Calculated properties

[RPBE on rescaled r²SCAN geometries] tetragonal MoSi2 in I4/mmm, no. 139, brittle cleavage along a (001) sheet of In solutes occupying Si lattice sites, C11b-type structure, In coverage 2.44 nm⁻² (1 per 4 in-plane primitive cells), neutral supercell, cut across a 1.33 Å interplanar gap, both faces Si-terminated (remark: not checked against measurements; may be of another magnetic state): change in the rigid work of separation per In atom (from the pure crystal's) = -1.68 eV, peak traction (in rigid separation, estimated at r2SCAN's peak opening) = 27.0 GPa, relative change in the peak traction (from the pure crystal's, estimated at r2SCAN's peak opening) = -16.3 %
[RPBE on rescaled r²SCAN geometries] cubic Cu in Fm-3m, no. 225, brittle cleavage along a (100) sheet of In solutes occupying Cu lattice sites, Γ_In = 3.92 nm⁻² (1 per 4 primitive 2D cells), cell charge q = 0, cleaved between atomic planes spaced by 1.79 Å (remark: not checked against measurements): change in the rigid work of separation per In atom (from the pure crystal's) = -0.69 eV, peak traction (in rigid separation, estimated at r2SCAN's peak opening) = 15.5 GPa, relative change in the peak traction (from the pure crystal's, estimated at r2SCAN's peak opening) = -15.1 %